Calculated properties

We ran r2SCAN on a (001) slab of LiMg3Co4Mn8S16 [P-4m2, tetragonal] and found that its specific surface energy is 1.02 J/m2.
When CaB2TeO6 [P21/c, monoclinic] is calculated with r2SCAN, the E_form is -2.34 eV per atom.
We ran r2SCAN+U on MnGeO3 ilmenite and found that its total magnetic moment per atom is 0.00 μB/atom.
When Ba5GeN2 [P21/m, monoclinic] is calculated with r2SCAN (remark: the magnetic order is undecided), the largest atom-resolved magnetic moment is 0.03 μB, the μ_0M_s is 0.02 T and the spin polarization ratio at the Fermi energy (absolute value) is 4 %.
We ran r2SCAN on NaAgSiF6 [Pnma] and found that its V/N is 12.4 Å³/atom.
We ran r2SCAN on Fe2PdAg [P4/mmm] (remark: the magnetic order is undecided) and found that its total magnetic moment per atom is 0.76 μB/atom.
We ran r2SCAN on the (001) surface of Cu2TaIr3S8 [I-42m] and found that its ionization energy is 4.67 eV.
We ran r2SCAN+U on Mn2IrO6 [Pnnm, orthorhombic] and found that its E_form is -1.56 eV per atom.
We ran r2SCAN+U on NaBaTi5OsO14 [R3m, rhombohedral] and found that its total magnetic moment per atom is 0.00 μB/atom.
We ran r2SCAN on TaFeAl2 [Pmm2] and found that its total magnetic moment per atom is 0.00 μB/atom.
When Ta4N [I4/mmm, tetragonal] is calculated with r2SCAN, the V/N is 15.4 Å³/atom.
We ran HSE06 on Cs3As7 [F-43m, cubic] and found that its total magnetic moment per atom is 0.00 μB/atom.
We ran r2SCAN+U+rVV10 on Fe(AsF6)2F [Pnma, orthorhombic] and found that its total magnetic moment per atom is 0.00 μB/atom.
We ran r2SCAN on NbO2F [Cmcm, orthorhombic] and found that its modulus of elasticity in shear is 17 GPa and its tensile modulus is 47 GPa.
When a (130) slab of Sc3Nb2Fe8Zn2 [I-4, tetragonal] is calculated with r2SCAN, the specific surface energy is 2.09 J/m2.
We ran r2SCAN on a (001) slab of V2O5 [Cmm2, orthorhombic] (remark: may be polar) and found that its specific surface energy is 0.37 J/m2.
We ran r2SCAN+rVV10 on CuSc2O3(TeO3) [Pc, monoclinic] and found that its ρ_calc is 5.34 g/cm^3, its formation energy with respect to competing phases is 85 meV per atom and its E_coh per atom is 5.62 eV per atom.
We ran r2SCAN on a (100) slab of B1 HfN and found that its specific surface energy is 1.67 J/m2.
We ran r2SCAN on a (001) slab of Ta3Ni4Sn4 [I-42m, tetragonal] (spin-unpolarized) and found that its specific surface energy is 1.81 J/m2.
We ran r2SCAN+rVV10 on YZr2Te3 [P-6m2] and found that its V/N is 25.6 Å³/atom.
We ran HSE06 on CuBO2 [I-42d] and found that its theoretical energy gap is 2.90 eV.
When YMgFe2 [R3m] is calculated with r2SCAN, the V/N is 19.3 Å³/atom.
When CoMnFeCrN4 [Pmma, orthorhombic] is calculated with r2SCAN, the largest atom-resolved magnetic moment is 3.36 μB, the μ_0M_s is 0.66 T, the spin polarization ratio at the Fermi energy (absolute value) is 34 % and the energy gain of the FM state over the most stable alternative spin configuration is -53 meV per magnetic atom.
In the lab, NiAl (Pm-3m) shows a formation enthalpy of -0.609 eV/atom (ordered). When CsCl-type NiAl is calculated with r2SCAN, the E_form is -0.68 eV per atom.